Compound; Symmetry; Functional; Atomic volume [Å^3/atom]
ThTlAuSeS2; Cmcm; PET-OMat-S (machine-learned potential); 28.2
AgCuNiSn; Ama2, orthorhombic; DFT (r2SCAN); 15.1
AgAuCl4Cs2F2; Fmmm, orthorhombic; SevenNet-l3i5+D3(BJ) (machine-learned potential); 27.0
Mg3N2; P63/mmc, hexagonal; SevenNet-0 (machine-learned potential); 12.9